| formula | symmetry | method | result |
|---|---|---|---|
| Y2H3S(001) surface | P4/nmm, No. 129 | r2SCAN+rVV10 | work function 4.10 eV |
| gallium antimonate | I4_1md, No. 109 | r2SCAN | mean atomic volume 10.8 Å^3/atom |